| formula | space group | case | theory | remark | result |
|---|---|---|---|---|---|
| NbTcSb | F-43m | - | DFT-PBE | - | magnetization M 0.00 Bohr magnetons per atom |
| Br\|Ge2\|Cl at −0.7% strain with 8.5×10¹² electrons per cm² | - | - | Our DFT code (LDA, rigid bands) | - | band gap change due to the Stark effect -7 meV; gate bias 0.109 V; capacitance-equivalent oxide thickness 1.84 nm |
| F–Si–O–Si(CH2)(O)–F dimers at +1% strain | - | - | r²SCAN ΔSCF with a full core hole | - | O 1s binding energy shift -0.18 eV; Si 2p core-level shift of the right atom 2.94 eV |
| TlCaI3 | Pnma | Na on Ca's site | r²SCAN+rVV10, against HSE06's band edges | - | EC − ED 3.61 eV; acceptor ionisation energy (EA − EV) 0.59 eV; energy separation between the deepest defect level and the nearest band edge 0.59 eV |
| monoclinic CuLaSe2 | P2_1/c | - | DFT-r2SCAN | - | formation enthalpy -1.55 eV/atom |
| hexagonal BO3SbSr3 | P6_3/mmc | - | r²SCAN+rVV10 | - | magnetization M 0.00 Bohr magnetons per atom |
| Ba2LaYPd4 | Pmm2 | - | DFT-r2SCAN | - | formation enthalpy -0.71 eV/atom |
| CsNaO | P4/nmm | - | DFT-HSE06 | - | calculated direct band gap 3.10 eV |
| orthorhombic AsFGe5Zn | Imma | - | DFT-r2SCAN | - | density 5.14 g/cc; formation energy with respect to competing phases 31 meV atom⁻¹; cohesive energy Ec 3.59 eV/atom; Fermi-level density of states 0.00 per eV per atom |
| fcc Pa(2 1 1) | - | - | DFT-r2SCAN | - | surface energy γ 1.81 J/m^2 |
| CsAgCu2S2 | C2/m | - | r²SCAN+rVV10 | - | formation enthalpy -0.56 eV/atom |
| CsNa5O3 | Cmc21 | - | DFT-r2SCAN | - | atomic volume 16.0 Å³ per atom |
| monoclinic Se3Ti | P2_1/m | - | vdW-DF-cx | - | density 4.89 g/cc; formation energy with respect to competing phases 107 meV atom⁻¹; Fermi-level density of states 0.43 per eV per atom |
| hexagonal B2Ir6Sn5(21-30) | P-62m | - | DFT-r2SCAN | - | surface energy γ 1.30 J/m^2 |
| system CCl3(CH3) | - | - | Quantum ESPRESSO (B86bPBE-XDM) | - | E_lattice 44.7 kJ/mol; volume per mole 77.4 cm³/mol; density 1.72 g/cc |
| NiRhSn4 | P4/mmm | - | DFT-r2SCAN | - | magnetization M 0.00 Bohr magnetons per atom |
| germanium containing 10^20 gallium atoms per cm³, grown in a 10^0 bar hydrogen atmosphere at 900 °C and then heat-treated at 725 °C | - | - | VASP (PBEsol with hybrid band edges) | in holes, at the solubility limit | log10 of the doping limit in cm⁻³ 20.67 |
| monoclinic Te3Th | P2_1/m | - | r²SCAN+rVV10 | - | exfoliation energy 17.7 meV/Å²; exfoliation energy without dispersion correction 4.4 meV/Å² |
| TiBrCl | P-3m1 | - | r²SCAN+rVV10 | - | atomic volume 21.6 Å³ per atom |
| Sr2CoFeO6 | I4/mmm | - | r²SCAN+U | - | atomic volume 11.4 Å³ per atom |
| rhombohedral Ca4F2S3 | R-3m | - | DFT-HSE06 | - | calculated bandgap energy 3.92 eV |
| hexagonal BiClTe(0001) | P6_3mc | - | r²SCAN+rVV10 | - | surface energy γ 0.15 J/m^2 |
| Be6Te4I3Br | I-42d | - | r²SCAN+rVV10 | - | formation enthalpy -0.58 eV/atom |
| hexagonal BaLa4Y5 | P-6m2 | - | DFT-PBE | - | density 5.24 g/cc; formation energy with respect to competing phases 45 meV atom⁻¹; cohesive energy Ec 3.94 eV/atom; Fermi-level density of states 1.52 per eV per atom |